Calculated properties

Compound	Case	Functional	Remark	Result
acetic acid adsorbed on amorphous Si3N4 with 4.3 F and 4.3 NH per nm²	coverage 0.86 per nm², intact	r²SCAN+rVV10	not checked against measurements; one small patch, and a learned potential made the glass; the surface is metastable, as it has a lower form; at best metastable, as a reacted form is lower in r2SCAN+rVV10	adsorption energy (negative if bound) -0.80 eV
4H-SiC/SiO2 heterostructure formed on the polar faces	Si vacancy (charge +1; spin moment 1 μB; 5.8 Å into the 4H-SiC from the interface at the Si face (0001) of 4H-SiC; nearest its centre are C at 0.5 Å, C at 1.6 Å and C at 1.7 Å) in a stack	PBEsol on HSE06 geometries	atoms' shifts narrowly missed their lab check; one small model of the interface; atoms move off their sites	initial-state C 1s binding-energy shift caused by the defect (one atom 3.5 Å from the defect's centre) 0.64 eV
monoclinic gallium(III) oxide	nearest-neighbor Li_Ga–S_O pair, in its lowest form at each charge	HSE06	not checked against measurements	relaxation volume (charge -2, Fermi level at the valence band top) 10.7 Å³; relaxation volume (charge -2, Fermi level at the conduction band bottom) -4.1 Å³; slope of the formation energy with tensile biaxial strain in the (001) plane (charge -2, Fermi level at the valence band top) -117 meV/%; slope of the formation energy with tensile strain under uniaxial stress along [100] (charge -2, Fermi level at the valence band top) -1 meV/%
adsorbate-free GaN(10-10)	band of the symmetric N-C stretch of CH3 bonded to N (4 modes per cell) at the reacting site after the step Hf(NMe2)4 → Hf(NMe2)3* + NMe2*, 1.0 nm² cell	r²SCAN+rVV10	the product may have lower forms	harmonic wavenumber of the band's lowest mode 902 cm-1; harmonic wavenumber of the band's highest mode 946 cm-1; harmonic wavenumber (as seen by a field normal to the surface) 942 cm-1; harmonic wavenumber (as seen by a field parallel to the surface) 921 cm-1